Computed values

Task: estimate the PBEsol result for a neutral gold antisite on the lanthanum site in La2Au3Zn6 in #157 (33-atom cell, from the pure elements) (remark: doubtful).
Answer: defect formation energy 2.3 eV